Compound & Symmetry & Case & Method & Remark & Result \\
\hline
2×1-reconstructed Si(100) with both atoms of each dimer terminated by one H apiece & - & dichlorobis(cyclopentadienyl)hafnium adsorbed, surface cell area 1.18 nm², p = 10 Pa & transition-state theory on r²SCAN+rVV10 & not checked against measurements & log10 θeq of the intact molecule at 250 °C, neglecting reactions -9.1 \\
gaseous TeO3 & - & name: tellurium trioxide & binary-encounter-Bethe (BEB) theory on Hartree-Fock orbitals with an ωB97M-V threshold & not checked against measurements & total electron impact ionisation cross-section at 200 eV 6.29 Å²; total electron impact ionisation cross-section at 500 eV 3.91 Å²; total electron impact ionisation cross-section at 1000 eV 2.42 Å² \\
diffusion of the Ni self-interstitial along the Σ5 (310)[001] symmetric tilt grain boundary in CsCl-type NiAl & - & - & DFT-PBEsol & not checked against measurements & migration activation energy Ea,m parallel to [001] 1.16 eV \\
interface between Ta-terminated rocksalt TaN(111) and fcc Cu(111) & - & layers listed bottom to top, 9:13 commensurate supercell, up to 1.2% strain, close-packed directions misaligned by 14° between successive crystals & PBEsol+SOC + Landauer transport & the same calculation in r2SCAN missed its lab check on sharp joins of pure metals; an idealized interface & RA 1.41 fΩ m²; mean probability of reflection for electrons arriving from the underlying TaN 71.2 %; mean electron reflection probability for incidence from the upper Cu 58.6 %; ballistic Landauer conductance per unit area 0.4599 ×10¹⁵ S/m² \\
Cu2O(100) with 5.6 bridging OH/nm² (model of native copper oxide) & - & reaction O-H* + Ru(tmm)(CO)3 → O-Ru(CO)3(tmm·H)* (Ru(tmm)(CO)3 = tricarbonyl(trimethylenemethane)ruthenium) at a full inhibitor layer of bis(dimethylamino)dimethylsilane (bound by SiMe2(NMe2)2 + H* → SiC4H12N* + C2H7N; 1.4 per nm²), surface cell area 1.43 nm², p = 10 Pa & transition-state theory on r²SCAN+rVV10 & not checked against measurements; the product can fall back, so it assumes a further step that takes 1 s; with estimated vibrations & log10(net TOF / s⁻¹) at 150 °C, without competing reactions -14.9; log10(net TOF / s⁻¹) at 250 °C, without competing reactions -14.7; log10(net TOF / s⁻¹) at 350 °C, without competing reactions -14.5 \\
zinc-blende GaP & F-43m & O on P's site, charge -1, atom: Ga with 1 O at 2.07 Å, 2 P at 2.47 Å and 1 Ga at 2.65 Å, 2.1 Å from the defect & DFT-r2SCAN & - & ground-state Bader charge of Ga 0.83 e; Bader charge difference Δq of Ga (defective minus pristine crystal) 0.03 e \\
the reaction CH3CO* → CH3* + CO* on Rh(211) & - & - & optB88-vdW//rev-vdW-DF2 & the same calculation in rev-vdW-DF2 missed its lab check & activation barrier relative to the adsorbed reactant 0.82 eV \\
surface reaction Ti(N(CH3)2)(NH)(ads) → Ti(NH)(ads) + N(CH3)2(ads) on TiN(100) with mixed N/Ti termination & - & - & optB88-vdW//rev-vdW-DF2 & the same calculation in rev-vdW-DF2 missed its lab check; an earlier saddle may be higher & activation barrier relative to the adsorbed reactant 1.68 eV \\
wurtzite gallium mononitride & P6_3mc & complex formed by the H interstitial and the H interstitial (H_i–H_i), charge 0, atom: Ga with 4 N at 1.93 to 1.99 Å, 1.9 Å from the defect & r²SCAN ΔSCF & such values missed their lab check, which had only other elements & ΔEB(Ga 2p) relative to the perfect crystal 0.08 eV; initial-state Ga 2p binding-energy shift with respect to the pristine crystal 0.09 eV; screening contribution to the Ga 2p binding-energy shift with respect to the pristine crystal -0.01 eV \\
near-interface Si dangling bond with three Si back-bonds at HfSiO4/Si(001) & - & 0.5 Å into the Si from interface 2, the lower (001) face of Si against HfSiO4, total charge 0, reaction: Si• + H2 → Si-H + H & r²SCAN + harmonic transition-state theory & one path at one site in one model; the released atom ends up bonded, not free; an end point may not be fully relaxed; more than one step, with one saddle converged; only H's modes are counted; no tunnelling; the same calculation in HSE06 missed its lab check & KIE (kH/kD) of the forward reaction at 125 °C 4.7; KIE (kH/kD) of the forward reaction at 400 °C 2.8 \\
gas-phase reaction Ca(iPr-amd)2 + H2O → Ca(OH)(iPr-amd) + HiPr-amd & - & iPr-amd: N,N'-diisopropylacetamidinato & transition-state theory on ωB97M(2)//PBE0-D3(BJ) & not checked against measurements; the saddle lies below the separated products; the reactants first form a complex; the barrier from the reactants' complex may be much higher & log10(k′/s⁻¹), with k′ the pseudo-first-order rate constant at 100 Pa co-reactant and 200 °C 4.7; log10(k′/s⁻¹), with k′ the pseudo-first-order rate constant at 100 Pa co-reactant and 300 °C 5.6; log10(k′/s⁻¹), with k′ the pseudo-first-order rate constant at 100 Pa co-reactant and 400 °C 6.2 \\
gas-phase reaction Al(iBu)3 + H2O → Al(iBu)2(OH) + isobutane & - & - & PBE0-D3(BJ) & not checked against measurements; the reactants first form a complex; the barrier from the reactants' complex may be much higher & enthalpy of activation, ΔH‡, at T = 298 K for a single step, with separated reactants as the zero of enthalpy -18.7 kJ/mol; ΔS^‡ of the elementary step at 298 K and 1 bar, vs. separated reactants -144 J/(mol K) \\
monoclinic (P21/c) ZrO2 with Dy on 18.8% of the cation sites and compensating vacancies on 4.69% of the O sites & - & stress-free, one quasi-random Zr26Dy6O61 cell & DFT-PBEsol & not checked against measurements & average high-frequency dielectric constant ε∞ 5.03 \\
gaseous HfOI2⁻ & - & doublet, anion of: diiodooxohafnium & ωB97X-D3(BJ) & - & ω_harm (mode 1 of 6, numbered by increasing wavenumber) 19 1/cm; ω_harm (mode 2 of 6, numbered by increasing wavenumber) 42 1/cm; ω_harm (mode 3 of 6, numbered by increasing wavenumber) 142 1/cm; ω_harm (mode 4 of 6, numbered by increasing wavenumber) 147 1/cm; ω_harm (mode 5 of 6, numbered by increasing wavenumber) 215 1/cm; ω_harm (mode 6 of 6, numbered by increasing wavenumber) 902 1/cm \\
rock salt GaN with Li on 4.17% of the cation sites and Zr on 8.33% of the cation sites & - & stress-free, one quasi-random Ga42Zr4Li2N48 cell & DFT (LDA) & not checked against measurements & unit-cell parameter a 4.229 Å \\
Ag_3 cluster supported on a WS2 monolayer & - & most stable isomer lying flat on the surface & r²SCAN+rVV10 & - & shortest intracluster Ag–Ag distance 2.65 Å; minimum distance to surface S atoms 2.85 Å; Bader net charge on the supported cluster (positive = electron-deficient) 0.49 e; net spin magnetization of the cluster by Hirshfeld partitioning 0.4 μ_B; metal–support adhesion energy of the whole cluster, with the free cluster held in its adsorbed shape (positive if bound) 1.33 eV \\
amorphous Si3N4 surface with 4.3 NH2 nm⁻² and 4.3 NH nm⁻² & - & reaction Mo(CO)6 → MoC6O6(NH2)* (in which the surface's Si-N bond parts, with what it took from the surface in brackets) at a full inhibitor layer of butylamine (bound by BuNH2 → C4H11N*; 1.7 per nm²), simulation cell cross-section 1.16 nm² & r²SCAN+rVV10 & one patch of a glass that a learned potential made; the slab has a lower form & net Bader charge of the reacting Si atom at the TS 3.15 e; net Bader charge of the reacting N atom at the TS -1.47 e; net Bader charge of the reacting C atom at the TS 0.99 e; net Bader charge of the reacting O atom at the TS -1.38 e \\
reaction CH3C(CH2)NC(CH3)NC(CH2)CH2* + O* → CH3C(CH)NC(CH3)NC(CH2)CH2* + OH* on the Cu(111) surface & - & - & RPBE//rev-vdW-DF2 & - & activation barrier with respect to the separately adsorbed reactants 0.72 eV \\
monoclinic hafnium(IV) oxide & P2_1/c & complex formed by a C atom occupying an O lattice site and a S atom occupying an O lattice site (CO–SO), charge +1, at a 3-fold site of O, C1 symmetry, atom: the defect's S, with 1 C, 4 Hf and 5 O as neighbours & DFT-r2SCAN & - & highest single-atom vibrational wavenumber with all other atoms frozen 499 1/cm; Einstein wavenumber along the intermediate principal axis (all other atoms fixed) 302 1/cm; Einstein-oscillator wavenumber ν̃_E for one atom vibrating along its axis of smallest force constant in an otherwise rigid lattice 259 1/cm \\
the third transition state in the aqueous cleavage of the Si-B bond of Si(OH)3-BH3⁻ (a cluster model of boron-doped silicon) by water & - & 3 further explicit waters, in pure water, direct path with no adduct; at this point: Si-O forms, Si-B breaks and 3 H transfers & ωB97M-V/SMD//B3LYP-D4 & - & Si-B WBO (bond to leaving group) 0.15; intrinsic atomic orbital (IAO) charge on the Si center 1.83 e; IAO partial charge of the leaving boron atom -0.37 e; WBI of the forming Si–O bond 0.17 \\
isolated system of one neutral scandium atom and one neutral arsenic atom & - & lowest state found, V(r)/(Z_1Z_2e²/4πε_0r) & scalar-relativistic r²SCAN & not checked against measurements & interatomic screening function at 2 Å separation -0.000384; interatomic screening function at 2.2 Å separation -0.000606 \\
V_O + NH complex near the a-HfO2/a-InGaZn4O7 interface & - & d_int = 0.6 Å (in a-InGaZn4O7, from interface #1) & HISS & one site in one model; the passivant doesn't stay bonded at the defect; the same calculation in HSE06 missed its lab check & E(+3/0) − EV, with EV of amorphous InGaZn4O7 1.97 eV \\
dissociative electron attachment to gas-phase SiH2I yielding H⁻ and SiHI & - & - & r²SCAN-D4//ωB97X-D3(BJ) & not checked against measurements & thermochemical threshold at 0 K 2.04 eV \\
gas-phase reaction B(NMe2)(OiPr)2 → B(OiPr)2 + NMe2 & - & - & a collision-limit estimate on CCSD(T)//PBE0-D3(BJ) & not checked against measurements & log10 of an upper bound on the high-pressure rate constant in s⁻¹ at 200 °C -31.7; log10 of an upper bound on the high-pressure rate constant in s⁻¹ at 300 °C -22.6; log10 of an upper bound on the high-pressure rate constant in s⁻¹ at 400 °C -16.2 \\
HfSn2 & P6222 & r2SCAN structure & r²SCAN+SOC & - & (ρ₀λ)_a, constant mean free path 15.2 ×10⁻¹⁶ Ω m²; product of bulk resistivity and electron mean free path for current along c, with constant mean free path 19.2 ×10⁻¹⁶ Ω m²; ratio λ/⟨σ⟩ of mean free path to direction-averaged conductivity (constant λ) 16.4 ×10⁻¹⁶ Ω m² \\
amorphous InGaZnO4 & - & Zn atom (bonded to 4 O; 3.43 Å from the defect) at an O vacancy holding one H (charge +1; as H on metal; the missing O was bonded to 2 Ga and 1 Zn; nearest metals Zn at 2.2 Å, Ga at 2.2 Å, Ga at 2.4 Å, Zn at 2.8 Å and Ga at 3.2 Å) & LAK on r²SCAN geometries & such values missed their lab check; a learned potential made the glass & C_Q (e²qQ/h) of ⁶⁷Zn 20.5 MHz \\
gas-phase ion-pair formation e⁻ + Mo(CO)2(PH3) → Mo(CO)(PH3)⁻ (rearranged) + CO⁺ + e⁻ & - & - & B2GP-PLYP-D3(BJ)//ωB97X-D3(BJ) & not checked against measurements & thermochemical threshold at 0 K 14.59 eV \\
the gas-phase ion-pair formation e⁻ + BMe2(NHtBu) → BMe2⁻ + NHtBu⁺ (rearranged) + e⁻ & - & - & ωB97M-V//ωB97X-D3(BJ) & not checked against measurements & thermochemical threshold at 0 K 10.42 eV \\
the gas-phase dissociation RuH(PF3)4⁺ → Ru(PF3)4⁺ + H & - & - & ωB97M-V//ωB97X-D3(BJ) & not checked against measurements & fragmentation energy at 0 K 2.95 eV \\
H-covered Ge(001)-2×1, strained by +1.5% in its plane & - & reaction H* + H* → H2(g) (recombinative desorption) at neighbouring atoms of two dimers in one row (Ge-H and Ge-H), periodic surface cell, 2.64 nm² & rev-vdW-DF2//r²SCAN+rVV10 & not checked against measurements & reaction energy including product desorption 1.37 eV; surface reaction energy excluding product desorption 1.30 eV; E_des (product) 0.08 eV \\
bare (110)-oriented tungsten surface & - & C atom (in C8H23N4Zr; bonded to 3 H and N; one of 7 alike) of reacted Zr(NMe2)4 (split into C8H23N4Zr (on W) and H (on W)), at a coverage of 0.88/nm² & r²SCAN ΔSCF on r²SCAN+rVV10 geometries & its lab check passed, but had no case like this; other products may be lower & C 1s binding energy (referenced to the Fermi level, calibrated to one measured line) 285.47 eV \\
fcc-Ir(111)/Cl/fcc-Ir(111) with an interfacial Cl areal density of 3.5 nm⁻² & - & listed bottom first, close-packed rows parallel across the junction, the two leads twinned & DFT-r2SCAN & this method missed its lab check; an idealized interface; it has moments that may be an artifact & W_sep (weakest cleavage plane) 2.81 J/m2 \\